Simulation summary

hexagonal NbAs [P-6m2, no. 187] / WC (remark: doubtful: it includes the strain energy of another functional's geometry) / enthalpy of formation: -0.7 eV per atom
trigonal InAl2P2As [P3m1, no. 156] / DFT-LDA / CBM effective mass: 0.34 m0